{"formula": "InGaAl₂O₆", "sg": "Cm, monoclinic", "case": "(010)-plane biaxial strain: -1.5%", "xc": "PET-OMat-S (machine-learned potential)", "volume [Å³/atom]": 11}
{"formula": "FeCr2S4", "sg": "Fd-3m", "case": "+2.4% uniaxial strain along [110]", "xc": "DFT (PBEsol)", "density [g/cm³]": 4.162, "mean distance to the nearest neighbour [Å]": 2.263, "shortest distance from Fe to its first shell of neighbours [Å]": 2.220, "longest distance from Fe to its first shell of neighbours [Å]": 2.234, "mean transverse strain [%]": -0.747, "measured": "unstrained FeCr2S4 (spinel, Fd-3m): density = 3.83 g/cm³ (experimental density)"}